Computed values

[LDA on rescaled PBEsol geometries] Ti (P63/mmc), (1 1 -2 11)-oriented surface, vicinal to (0001), no surface reconstruction (remark: not checked against measurements): work function = 4.02 eV
[HSE06] V_In near the Al2O3/In0.5Ga0.5As(001) interface (As-terminated In0.5Ga0.5As), in In0.5Ga0.5As, 5.4 Å off interface 2, lower face (001) of In0.5Ga0.5As terminated by As against Al2O3, bonded to 4 As (remark: one site in one model; the defect moves or rebonds away from this site): net spin moment (charge state +2) = 1 μB, shortest distance across the vacancy, As-As (charge state +2) = 2.48 Å, largest Hirshfeld spin of one atom, on In (charge state +2) = 0.38 μB
[HSE06 (relaxed in HSE06)] H interstitial in an amorphous Sn-Zn mixed oxide (Sn:Zn = 1:2 by moles of metal), realization no. 3 of the 154-atom cell (remark: a learned potential made the glass; not checked against measurements; the RPA puts such levels lower in energy): transition level below conduction band (+1/-1, between each charge's most stable site, counting only the hydride at -1) = -0.75 eV, transition level below conduction band (+1/-1, between each charge's most stable site) = -0.23 eV
[PBEsol] polar orthorhombic (Pca21) Hf0.75Zr0.25O2 with La on 12.5% of the cation sites and compensating vacancies on 3.12% of the O sites, stress-free, one quasi-random Hf21Zr7La4O62 cell, lowest unconstrained path found for polarization reversal in 32 formula units (remark: not checked against measurements): switching barrier = 77.8 meV per formula unit
[r²SCAN on HSE06 geometries] ZrSiO4 (I41/amd), Y-La pair (YZr–LaZr), charge 0, spin 1, about C1 symmetry, nucleus: O with 1 Si at 1.65 Å and 2 Zr at 2.18 to 2.30 Å, 2.27 Å from the atom with the most spin (remark: the defect's images may have set the spin's place; in a test radical the isotropic part was over 25% off the all-electron value): isotropic ¹⁷O hyperfine coupling a = -29.7 MHz, axial ¹⁷O hyperfine coupling b (A∥ = a + 2b) = -24.8 MHz
[CCSD(T)//ωB97X-D3(BJ)] gas-phase dissociative electron attachment e⁻ + ZrH(vinyl)3 → Zr(vinyl)3 + H⁻ (remark: not checked against measurements): thermochemical threshold energy at 0 K = 2.29 eV
[LAK + Landauer transport] F at the Σ3 (111)[1-10] symmetric tilt grain boundary in bcc W, interstitial, 2.87 solute atoms per nm² (remark: the same calculation in r2SCAN missed its lab check on pure metals' clean boundaries; the solute changed the boundary's structure; the functionals differ widely on the added resistance; may not be converged): specific resistance added to the clean boundary's = -0.060 fΩ m², specific resistance = 1.61 fΩ m², mean electron reflection probability = 54.3 %, Landauer conductance per area = 0.3367 ×10¹⁵ S/m²
[r2SCAN] Mg-Ti co-doped h-BN-like GaN (16.7% Mg, 16.7% Ti of cation sites), constrained to be planar, 0% biaxial strain relative to the wurtzite phase's (0001) plane, one Ga32Mg8Ti8N48 SQS cell (remark: not checked against measurements): energy relative to the wurtzite film = 375.5 meV per formula unit
[r²SCAN+rVV10] polar Pca2₁ phase of Hf0.5Zr0.5O2 with 6.25 cat.% Y and 3.12 cat.% W, fully relaxed, one Zr15Hf14Y2WO64 SQS, uniform switching through the tetragonal P4_2/nmc structure (remark: this method missed its lab check; real films switch at far lower fields): intrinsic coercive field from the path's steepest slope (forward) = 12.0 MV/cm, intrinsic coercive field from the path's steepest slope (backward) = 11.2 MV/cm
[HSE06 on r²SCAN geometries] amorphous indium gallium oxide with an atomic In:Ga ratio of 1:5, O atom (bonded to 3 Ga; 3.72 Å from the defect) at an O vacancy holding one H (charge +1; as H on metal; the missing O was bonded to 3 Ga; nearest metals Ga at 1.9 Å, Ga at 2.1 Å, Ga at 2.4 Å, Ga at 3.4 Å and Ga at 3.6 Å) (remark: such values missed their lab check; a learned potential made the glass; includes a lasting rearrangement of the glass): quadrupole coupling C_Q of ¹⁷O = 7.22 MHz
[HSE06 on r²SCAN+rVV10 geometries] Be-doped polar orthorhombic ZrO2 (Pca2₁) with Be on 3.12% of cation sites and charge-compensating vacancies on 1.56% of O sites, on a (111) polar-phase template at 0% epitaxial strain, in its own energetically favored orientation, one Zr31BeO63 quasirandom configuration (remark: not checked against measurements): highest filled level relative to the polar Pca21 film's (aligned at the anions) = 0.00 eV, lowest empty level relative to the polar Pca21 film's (aligned at the anions) = 0.00 eV
[r2SCAN] 2H-AlN, Ga-Ga pair (GaAl–GaAl), q = 0: Bader charge of Al (one atom 3.8 Å from the defect's centre) = 2.41 e, Bader charge of Al (one atom 3.9 Å from the defect's centre) = 2.41 e, Bader charge of N (one atom 4.4 Å from the defect's centre) = -2.41 e, Bader charge of Al (mean over 4 atoms 4.4 Å from the defect's centre) = 2.41 e
[r²SCAN on r²SCAN+rVV10 geometries] aminated monoclinic HfO2(001), with 3.8 bridging NH2 and 3.8 bridging OH per nm², O atom (in CHO2; bonded to C, and to 2 Hf of the surface) of reacted HCOOH (split into CHO2 (on Hf) and H (on N)), coverage 0.95 per nm² (remark: the surface is metastable, as it has a lower form; other products may be lower): Bader charge of O (ground state) = -1.29 e, Bader charge of O (with the core hole, counting its charge) = -0.75 e, adsorbate's gain of Bader electrons with the core hole (which overstates the charge transfer) = 0.23
[DD-r²SCAN] hafnon (HfSiO4), F-B pair (FO–BSi), global-minimum configuration found for each charge state (remark: not checked against measurements): relaxation volume (charge 0) = -3.9 Å³, slope of the formation energy with tensile biaxial strain in the (001) plane (charge 0) = 47 meV/%, slope of the formation energy with tensile strain under uniaxial stress along [100] (charge 0, minimum over orientations) = -13 meV/%, slope of the formation energy with tensile strain under uniaxial stress along [100] (charge 0, maximum over orientations) = 57 meV/%
[rev-vdW-DF2] reaction Ru(C6H6)(chd)* → Ru(cyclo[CH2CHCHCHCHCH])(C6H6)* + H* on Ru(10-15) precovered with 5.9 NH per nm², 1.69 nm² cell, chd: 1,3-cyclohexadiene (remark: this method missed its lab check on clean surfaces' barriers; the layer rearranges into a higher form than its reference, and a lower one may exist; the barrier may be far too high, as the path may not begin at the reactant's lowest pose; the search may have missed a lower arrangement of the layer; DFT didn't follow the whole path): activation barrier from the adsorbed reactant = 0.94 eV
[HSE06] amorphous HfO2 on amorphous InGaZnO4, O atom (bonded to 4 Hf at 2.20 to 2.46 Å; 1.3 Å from the defect's centre; 3.0 Å into the amorphous HfO2 from the interface) at an O vacancy (charge +2; 3.7 Å into the amorphous HfO2 from the interface) in a stack (remark: one small model of the interface; includes a wider rearrangement of the stack): intrinsic-atomic-orbital (IAO) charge of O (ground state) = -0.83 e
[PBEsol ΔSCF on r²SCAN+rVV10 geometries] bare β-Ga2O3(010), Zr atom (in Cl3Zr; bonded to 3 Cl, and to 3 O of the surface) of reacted ZrCl4 (split into Cl3Zr (on Ga and O) and Cl (on Ga)), coverage 0.73 per nm² (remark: its lab check passed, but had no case like this; the surface is metastable, as it has a lower form; its calibration, in a metal, may not carry over; other products may be lower; less sure for a transition metal in a compound): core-level Zr 3d5/2 binding energy (from the vacuum level of the adsorbate-free surface, calibrated to one measured line) = 187.11 eV
[HSE06] β-Si3N4, Si-B pair (SiN–BSi), N sublattice position coordinated by 3 Si atoms, mean separation 1.74 Å, total spin magnetization 1 μB (charge state -1), 0 μB (charge state -2), metastable state of the -1 defect (remark: one charge is never the lowest (negative U); the same atoms are lower as another defect; from an extrapolated curve; such barriers missed their lab check, and real ones can be far lower): classical capture barrier from the configuration-coordinate curves (hole capture at charge -2) = 2.04 eV
[r²SCAN with semicore states] amorphous gallium zinc oxide with an atomic Ga:Zn ratio of 1:1, Ga atom (bonded to 4 O at 1.81 to 1.91 Å), quenched sample no. 5, free of defects (remark: such values missed their lab check; a learned potential made the glass): quadrupole coupling C_Q of ⁷¹Ga = -19.1 MHz
[r²SCAN on HSE06 geometries] wurtzite GaN, Mg-Al pair (MgGa–AlGa), charge 0, spin 1/2, about C1 symmetry, nucleus: Ga with 4 N at 1.91 to 1.96 Å, 5.0 Å from the atom with the most spin (remark: may not be the lowest state of this charge; not fully relaxed; the cell is far too small for this state; the isotropic part lacks core polarization; in a test radical the isotropic part was over 25% off the all-electron value): isotropic ⁶⁹Ga hyperfine coupling a = -24.0 MHz, axial ⁶⁹Ga hyperfine coupling b (A∥ = a + 2b) = 1.39 MHz
[r²SCAN on r²SCAN+rVV10 geometries] hydroxylated MgO(111) surface with 13.1 bridging OH groups per nm², Cl atom (no bond to the surface; accepting 3 H bonds from O; one of 2 alike) of reacted SiH2Cl2 (split into SiH2 (on O) and 2 × Cl (with no bond to the surface)), adsorbate coverage of 1.09 per nm² (remark: other products may be lower): Bader charge of Cl (ground state) = -0.71 e, Bader charge of Cl (with the core hole, counting its charge) = 0.06 e, adsorbate's gain of Bader electrons with the core hole (which overstates the charge transfer) = 0.20
[HSE06 (partly with r²SCAN force constants) + T-matrix and Boltzmann transport] ZB InAs, interstitial Zn (Zn_{i}), q = +2, n_def = 1 × 10²⁰ cm⁻³, no scattering by free carriers (remark: the same calculation in r2SCAN missed its lab check on dopants that give free carriers; the defect's scattering is probably a little low): lattice thermal conductivity at 300 K (free paths limited by boundaries to 20 nm) = 2.68 W/(m K), lattice thermal conductivity at 300 K (free paths limited by boundaries to 100 nm) = 5.26 W/(m K), lattice thermal conductivity at 300 K (free paths limited by boundaries to 1000 nm) = 10.2 W/(m K)
[r²SCAN on r²SCAN+rVV10 geometries] bare NiSi (010) substrate (Pnma axes, b < a, c), surface Ni atom (bonded to 6 Si, and to Hf of the adsorbate; 1.3 Å below the adsorbate-free surface's top heavy atom; one of 2 alike) beside reacted HfI4 (split into HfI2 (on Ni and Si), I (on Ni) and I (on Si)), adsorbate coverage of 0.89 per nm² (remark: the thin slab distorts; the surface is metastable, as it has a lower form; other products may be lower): Bader charge of Ni (ground state) = -0.40 e, Bader charge of Ni (with the core hole, counting its charge) = -0.02 e, range of the initial-state Ni 2p3/2 shifts over the like atoms (highest less lowest) = 0.13 eV
[r²SCAN+rVV10//rev-vdW-DF2] surface reaction CH2CHC_ads → CHCHC_ads + H_ads on Ti5Si3(0001), Si/Ti termination (remark: not checked against measurements; run without spin, with rev-vdW-DF2's change with spin added; the program warned about an electronic state): reaction energy (each species adsorbed separately) = -1.45 eV